compound & case & method & remark & ¹¹⁵In quadrupolar coupling constant C_Q [MHz] & EFG asymmetry parameter η \\
\hline
amorphous-phase In$_2$O$_3$ & In atom (bonded to 5 O; to 6 O without the defect; 3.97 Å from the defect) at interstitial H (charge -1; as a hydroxyl; nearest metals In at 2.3 Å, In at 2.7 Å, In at 2.7 Å, In at 2.8 Å and In at 3.1 Å) & r²SCAN & such values missed their lab check, which had only other elements; a learned potential made the glass; it may ionize in a larger cell; metals trap two of the electrons, and in HSE06 such forms are almost never as stable as charge +1; includes a lasting rearrangement of the glass & -196 & 0.49 \\